First-principles data

reaction MoH2Cp2* + O* → MoH2(cyclo[CCHCHCHCH])(Cp)* + OH* on Mo(110) precovered with 11.4 O per nm², supercell area of 1.75 nm² / rev-vdW-DF2 (remark: this method missed its lab check on clean surfaces' barriers; the layer rearranges into a lower form than its reference; the layer has a lower arrangement that the search missed; the layer rearranges into a higher form than its reference, and a lower one may exist) / activation energy relative to the separately adsorbed reactants: 1.44 eV
the reaction Ru(dmpd)* + H* → Ru* + Hdmpd* on Ru(10-11), Hdmpd: 2,4-dimethyl-1,3-pentadiene, dmpd: 2,4-dimethylpentadienyl / RPBE//rev-vdW-DF2 (remark: close to its periodic image, so may depend on the cell's size; the saddle is only one stage's, and another may be higher; DFT didn't follow the whole path; an earlier saddle may be higher) / activation energy relative to the separately adsorbed reactants: 1.57 eV